Calculated properties

crystal	space group	method	G [GPa]	Young's modulus of elasticity [GPa]	lab value
π-phase tin monoselenide	-	r2SCAN+rVV10	15	38	SnSe (α, Pnma): shear modulus 16 GPa, Young's modulus 39 GPa
tetragonal BCo6P3Pt18	No. 123	r2SCAN meta-GGA	74	200	-
rhombohedral B2InIrO6	No. 148	r2SCAN meta-GGA	85	223	-
tetragonal AuCs2H2	No. 139	r2SCAN+rVV10	3	8	-
hexagonal Hg2Pt	No. 189	DFT-LDA	17	48	-
orthorhombic InN3Si2	No. 36	r2SCAN meta-GGA	114	287	-
orthorhombic Ba6Cu6La3O25Ta3	No. 47	r2SCAN meta-GGA	83	209	-
alpha-osmium tetraphosphide	-	r2SCAN meta-GGA	125	303	-